When the recoil ejection of H from the surface of rearranged form of amorphous SiO2 with OH (kick along the outward normal to the H atom, which has 1 H-O bond to the surface and is outermost, 1.45 nm² cell at 0 K) is calculated with RPBE on r2SCAN geometries (remark: not checked against measurements; a learned potential made the glass), the frozen-atom removal energy (to take neutral H far away with every atom frozen) is 5.30 eV.
When CaF2 in Fm-3m (fluorite-type structure, in shear on (001) along [100], other stresses relaxed) is calculated with r2SCAN meta-GGA, the volume change (at 21% shear strain) is 1.8 %.
We ran r2SCAN + Boltzmann transport with a constant mean free path on LiNi2Si in Fm-3m (r2SCAN structure) (remark: this method missed its lab check; the bands' parts of the mean Hall coefficient nearly cancel, so unequal scattering could change even its sign) and found that its ordinary weak-field Hall coefficient at 295 K (negative if electron-like) is 0.114 ×10⁻¹⁰ m³/C.
When interstitial Sc in Al2Sc in Fd-3m is calculated with r2SCAN meta-GGA (remark: this method missed its lab check on diffusion in compounds; its lowest form is Sc on Al's site plus Al interstitial; a lower path may exist), the migration barrier is 0.67 eV, the activation energy of diffusion, formation plus migration (stoichiometric crystal at 300 °C) is 5.41 eV and the migration barrier counted from the lowest metastable state on its path is 0.03 eV.
We ran r2SCAN-D4/SMD//B3LYP-D4 with 12 explicit outer waters on the aqueous-phase conversion of [GeCl4(OH)(H2O)]⁻ to [GeCl4(OH)2]²⁻ with release of H⁺ (remark: the same calculation in ωB97M-V/SMD missed its lab check; the method's mean absolute error on like measurements is 2.6 log units; a species often fell apart among outer waters) and found that its pKa at 25 °C is 2.5.
We ran rev-vdW-DF2 on H2O(ads) on clean Nb(110) (coverage 0.81 per nm², intact) (remark: at best metastable, as a reacted form is lower in r2SCAN+rVV10) and found that its shortest bond from adsorbate O to surface Nb is 2.45 Å.
We ran transition-state theory on rev-vdW-DF2//r2SCAN+rVV10 on (cyclopentadienyl)tris(dimethylamido)hafnium adsorbed on a full inhibitor layer of butylphosphonic acid (bound by BuPO3H2 + OH* → PC4H10O3* + H2O; 3.3 per nm²), less one molecule per cell, on amorphous HfO2 surface with an OH density of 6.7 nm⁻² (1.19 nm² cell) (remark: not checked against measurements; one patch of a glass that a learned potential made; with estimated vibrations) and found that its Arrhenius activation energy of molecular desorption (250 °C) is 0.94 eV, its log10 of the rate constant of molecular desorption in s⁻¹ (150 °C) is 7.9, its log10 of the rate constant of molecular desorption in s⁻¹ (250 °C) is 10.0 and its log10 of the rate constant of molecular desorption in s⁻¹ (350 °C) is 11.5.
When the gas-phase reaction CoCp(CO) + HOSiH2OSiH2OH → CoH(OSiH2OSiH2OH)Cp(CO) (second reactant: a molecular model of a pair of neighbouring silanols; surface modeled: silica) is calculated with transition-state theory with Eckart tunneling on ωB97M-V//ωB97X-D3(BJ) (remark: not checked against measurements; a proton relay through the neighboring OH wasn't searched, and can be far lower; needs a change of spin, so may be far slower), the log10 of the rate constant in cm³ molecule⁻¹ s⁻¹ (100 °C, singlet path, high-pressure limit) is -28.6, the log10 of the rate constant in cm³ molecule⁻¹ s⁻¹ (200 °C, singlet path, high-pressure limit) is -26.3, the log10 of the rate constant in cm³ molecule⁻¹ s⁻¹ (300 °C, singlet path, high-pressure limit) is -24.7 and the log10 of the rate constant in cm³ molecule⁻¹ s⁻¹ (400 °C, singlet path, high-pressure limit) is -23.6.
We ran BEEF-vdW on rescaled rev-vdW-DF2 geometries on a substitutional W atom in the top layer of Cu(100) (remark: the same calculation in rev-vdW-DF2 missed its lab check on pure metals) and found that its substitution energy (W taken from solid W, Cu returned to solid Cu) is 3.42 eV and its segregation energy (from the like site 5.4 Å deep, negative if this site is favored) is 1.30 eV.
When an extra Mg atom in amorphous Si3N4 (charge 0, mean over cells' lowest sites) is calculated with r2SCAN meta-GGA (remark: not checked against measurements; a learned potential made the glass; the guest binds to a flaw of the glass in some cells), the solution energy (against bulk Mg) is -1.16 eV and the solution energy (against a free Mg atom) is -2.87 eV.
When the aqueous equilibrium [Al(H2O)6]³⁺ + NO3⁻ ⇌ [Al(NO3)(H2O)5]²⁺ + H2O (ligand, in any protonation state: nitrate) is calculated with r2SCAN-D4/SMD//B3LYP-D4 with no outer waters (remark: the same calculation in ωB97M-V/SMD missed its lab check; the method's mean absolute error on like measurements is 8.8 log units), the log10 of the binding constant at 25 °C is 2.9.
We ran RPBE on rescaled r2SCAN geometries on the substitutional Mn-Mn pair on Co sites in Co in Fm-3m (108-site supercell, 2.60 Å apart, on lattice sites 2.48 Å apart, sharing 4 host neighbours, parallel moments) (remark: the same calculation in r2SCAN missed its lab check on indium's pairs in Cu and Ag) and found that its binding energy (positive if they attract) is -0.053 eV.